{"formula": "α-Al2O3", "sg": "R-3c", "case": "Mo on Al's site, charge +3, no free-carrier scattering, 1e20 defects/cm³", "xc": "HSE06 (partly with r²SCAN force constants) + T-matrix and Boltzmann transport", "remark": "the same calculation in r2SCAN missed its lab check on dopants that give free carriers; the defect's scattering is probably a little low", "mean phonon-defect scattering rate τ⁻¹ at a frequency of 2 THz [ns⁻¹]": 2.8, "mean phonon-defect scattering rate τ⁻¹ at a frequency of 3 THz [ns⁻¹]": 32, "mean phonon-defect scattering rate τ⁻¹ at a frequency of 4 THz [ns⁻¹]": 360, "mean phonon-defect scattering rate τ⁻¹ at a frequency of 6 THz [ns⁻¹]": 190, "mean phonon-defect scattering rate τ⁻¹ at a frequency of 8 THz [ns⁻¹]": 210, "mean phonon-defect scattering rate τ⁻¹ at a frequency of 12 THz [ns⁻¹]": 200}
{"formula": "wurtzite ZnO", "case": "Ti on the Zn site (TiZn), +2 charge state, 1 × 10²⁰ defects per cm³, excluding phonon scattering by free carriers", "xc": "r²SCAN + T-matrix and Boltzmann transport", "remark": "this method missed its lab check on dopants that give free carriers; the defect's scattering is probably a little low", "mean phonon-defect scattering rate τ⁻¹ at a frequency of 1.5 THz [ns⁻¹]": 1.4, "mean phonon-defect scattering rate τ⁻¹ at a frequency of 2 THz [ns⁻¹]": 4.4, "mean phonon-defect scattering rate τ⁻¹ at a frequency of 3 THz [ns⁻¹]": 40, "mean phonon-defect scattering rate τ⁻¹ at a frequency of 4 THz [ns⁻¹]": 53}